Calculations on tetragonal AuCoFe2 (P4/mmm) (ε_biax = -1.5% in the (110) plane) with PBE yield a volume per atom of 13.1 Å³ per atom.

Calculations on monoclinic indium monoselenide with PET-OMAD-S+D3(BJ) (machine-learned potential) yield a volume per atom of 23.8 Å³ per atom.